Computed values

1. gas-phase dissociative electron attachment e⁻ + SbH2(NMe2) → SbH(NMe2) + H⁻: r2SCAN-D4//ωB97X-D3(BJ) (remark: not checked against measurements) 0 K thermochemical threshold energy 1.86 eV
2. amorphous Ga-Zn oxide (Ga:Zn = 1:5), Zn atom (bonded to 4 O; 2.96 Å from the defect) at interstitial H (charge +1; as a hydroxyl; nearest metals Zn at 2.6 Å, Zn at 2.7 Å, Zn at 2.8 Å, Zn at 3.0 Å and Zn at 3.0 Å): r²SCAN (remark: not checked against measurements; a learned potential made the glass; includes a lasting rearrangement of the glass; without the cell's charged background, about 0.2 eV higher per unit of positive charge; with the core hole its sign may differ) Zn 1s BE shift (initial state only) vs. mean Zn BE of the defect-free film -0.27 eV, initial-state zinc 1s core-electron binding energy minus that of the same atom without the defect -0.02 eV
3. cubic Ir (space group Fm-3m, cubic), freestanding [111]-oriented nanowire, 0.57 nm in diameter,, periodic cell containing 12 atoms: PBEsol on rescaled r2SCAN geometries (remark: functionals differ widely on its moments) maximum atomic magnetic moment 0.19 μ_B, lowest signed atom-resolved magnetic moment (positive along the largest moment) -0.18 μ_B, net total of the atom-resolved magnetic moments (12-atom cell) 0.32 μ_B
4. bilayer of MoSSe (Se-Mo-S from the bottom) on MoSe2 sliding from AbA BcB to AbA CaC stacking, stacking written from the bottom layer up, anion sites capitalized, lattice mismatch fully accommodated by strain: rev-vdW-DF2 (remark: not checked against measurements) unit cell length a 3.259 Å, change in the electrostatic potential jump, upper minus lower vacuum 94.7 mV, switchable 2D polarisation (half the magnitude of the change in vertical dipole per unit area) 0.419 pC/m
5. gas-phase dissociative ionization e⁻ + Zr(NEtMe)4 → Zr(NEtMe)3 + NEtMe⁺ (rearranged) + 2 e⁻: ωB97M-V//ωB97X-D3(BJ) (remark: not checked against measurements) 0 K thermochemical threshold energy 9.04 eV
6. cleavage of Ti(C2H5)(CH3)Cl2* into Ti(CH3)Cl2* and C2H5* on γ-TiAl(110) terminated by Al: r2SCAN+rVV10//rev-vdW-DF2 (remark: the same calculation in rev-vdW-DF2 missed its lab check; the energy of spin polarization is rev-vdW-DF2's; the slab's lower magnetic state isn't used) reaction barrier measured from the adsorbed reactant 0.75 eV
7. aqueous cleavage of the Ge-Ge bond of Ge(GeH3)(OH)2-GeH3 (a cluster model of germanium) by HF with H3O⁺, microsolvated by 3 additional H2O, c(preassociated etchant) = 1 mol/L, associative path: PBE0-D3(BJ)/SMD//B3LYP-D4 (remark: this method missed its lab check; ωB97M-V's barriers for Ge and SiGe are far above those from measured etch rates) maximum Gibbs energy rise from the reactants or any on- or off-path minimum to a later transition state at 25 °C 144.3 kJ mol⁻¹, log10 k (Eyring, per bond, k in s⁻¹, 25 °C, 1 M preassociated etchant) -12.5
8. amorphous In-Ga-Zn oxide (In:Ga:Zn = 1:1:2), O atom (bonded to 1 In, 1 Ga and 2 Zn; to 2 In and 2 Zn without the defect; 3.16 Å from the defect) at an O vacancy holding one H (charge -1; as H on metal; the missing O was bonded to 1 In and 2 Zn; nearest metals Zn at 1.9 Å, Zn at 2.3 Å, Zn at 2.9 Å, In at 2.9 Å and Zn at 3.3 Å): HSE06 on r2SCAN geometries (remark: such values missed their lab check; a learned potential made the glass; it may ionize in a larger cell; metals trap two of the electrons, and in HSE06 such forms are almost never as stable as charge +1; includes a lasting rearrangement of the glass) ¹⁷O C_Q 3.12 MHz
9. self-trapped holes (a peroxide at charge +2) in amorphous In-Ga oxide (In:Ga = 3:1), on atoms within a few Å of an O site at the top of the valence band, originally bonded to Ga at 1.90 Å, In at 2.13 Å, In at 2.18 Å: HSE06 (remark: a learned potential made the glass; not checked against measurements, and a related check on crystals missed; one site in one model; includes a lasting rearrangement of the glass) (2+/0) transition level below the conduction band 1.12 eV, (2+/0) transition level above the valence band 1.17 eV
10. COH on a C54 TiSi2(131) surface terminated by both Si and Ti atoms (indexed with a < b < c): rev-vdW-DF2 net atoms-in-molecules (AIM) charge of the adsorbate -1.44 e, adsorption-induced work function shift Δφ for a surface area of 1.11 nm² per adsorbate -0.16 eV, highest harmonic wavenumber of the adsorbate 3549 1/cm
11. gaseous RuBr(CO)2, name: bromodicarbonylruthenium: PBE0-D3(BJ)//ωB97X-D3(BJ) (remark: not checked against measurements) vertical ionization energy 9.25 eV, adiabatic ionisation potential (AIP) 8.70 eV, E(neutral) − E(anion) with both at the neutral equilibrium geometry 2.40 eV, electron affinity (adiabatic) 2.64 eV, anion VDE 2.80 eV
12. monoclinic HfO2 (space group P21/c, monoclinic), Al_Hf center, q = +1: PBEsol Al–O distance (7th nearest O atom) 2.74 Å
13. S on a Ni site at the Σ9 (221)[1-10] symmetric tilt grain boundary of CsCl-structured NiAl, most compressed Ni substitutional site, solute coverage 1/0.74 nm⁻²: r²SCAN (remark: not checked against measurements) E_seg relative to a substitutional site in bulk NiAl (negative if bound) -1.13 eV
14. gaseous InCl(NEtMe), name: chloro(ethylmethylamido)indium: binary-encounter-Bethe (BEB) theory on Hartree-Fock orbitals with an ωB97M-V threshold (remark: not checked against measurements) electron-impact ionisation rate coefficient for Maxwellian electrons at kT = 2 eV 6.5e-16 m³/s, electron-impact ionisation rate coefficient for Maxwellian electrons at kT = 3 eV 4.5e-15 m³/s, electron-impact ionisation rate coefficient for Maxwellian electrons at kT = 5 eV 2.6e-14 m³/s, electron-impact ionisation rate coefficient for Maxwellian electrons at kT = 10 eV 1.3e-13 m³/s
15. dissociation of adsorbed SiCl4 into adsorbed SiCl3 and adsorbed Cl on the Ru/Si-terminated (110) surface of CsCl-type RuSi: optB88-vdW//rev-vdW-DF2 (remark: not checked against measurements) reaction energy relative to isolated adsorbed species, without coadsorbate interactions -0.97 eV
16. Si at the (21-31) twin boundary in hcp Ru, one solute atom per 0.93 nm²: RPBE (remark: the same calculation in r2SCAN missed its lab check) segregation energy at the most stable site, relative to a substitutional site in bulk Ru (negative = favorable segregation) -1.08 eV
17. 1,3-dimethylimidazol-2-ylidene adsorbed on β-Si3N4(0001) with 6.0 F and 6.0 NH per nm², coverage 0.67 per nm², intact: r2SCAN+rVV10 net QTAIM charge of the adsorbate 0.08 e, change in vacuum level on adsorption -0.66 eV
18. amorphous SiO2 with 4.1 OH/nm², reaction [C2H2O2]H* + RuO4 → [C2H2O2]ORuO2(OH)* at a full inhibitor layer of acetic acid (bound by AcOH + OH* → C2H3O2* + H2O; 3.4 per nm²), less one molecule per cell,, 1.45 nm² supercell, gas pressure 10 Pa: transition-state theory on HSE06-D3(BJ)//r2SCAN+rVV10 (remark: not checked against measurements; its electronic state is in doubt; one patch of a glass that a learned potential made; the slab has a lower form; with estimated vibrations) activation energy for reaction out of the adsorbed state from the Arrhenius equation at 250 °C 1.26 eV, base-10 logarithm of the unimolecular rate constant from the adsorbed state in s⁻¹ at 250 °C -1.1, log10 of the back-reaction rate constant in s⁻¹ at 250 °C -13.3, log10 of the reactive sticking coefficient at 250 °C -12.4
19. gas-phase negative ion formation via e⁻ + MoCl3I → MoCl3 + I⁻: B2GP-PLYP-D3(BJ)//ωB97X-D3(BJ) (remark: not checked against measurements) 0 K thermochemical threshold energy -0.55 eV
20. Cu solute at the bcc Mo Σ3 (110) twist boundary, solute coverage 1.19 atoms/nm²: RPBE (remark: the same calculation in r2SCAN missed its lab check) ΔE_seg of the lowest-energy segregation site vs. the most stable bulk Mo site (negative = favourable) -0.25 eV
21. reaction Rh(CH3C(O)CHC(CH2)O)(cod)* → Rh(cod)* + CH3C(O)CHC(CH2)O* on Rh(211), cod: 1,5-cyclooctadiene: RPBE//rev-vdW-DF2 reaction barrier measured from the adsorbed reactant 0.75 eV
22. gas-phase GaCl2(OCH2CF3) fragmenting into GaCl(OCH2CF3) and atomic chlorine: ωB97M-V//ωB97X-D3(BJ) (remark: not checked against measurements) bond dissociation energy D_0 4.22 eV
23. gaseous GaMe2(OCH2CF3)⁻, doublet, anion of: dimethyl(2,2,2-trifluoroethoxo)gallium: ωB97X-D3(BJ) max Hirshfeld ρ_spin on one CH₃ ligand 0.11, Hirshfeld spin population on the 2,2,2-trifluoroethoxo ligand 0.08
24. gaseous FeCp(CO)⁺, quintet, cation of: carbonyl(cyclopentadienyl)iron: r2SCAN-D4//ωB97X-D3(BJ) (remark: the singlet is spin-contaminated, so the true gap may differ much; a ground state's spin is unsure) ΔE_elec(singlet − quintet) 0.11 eV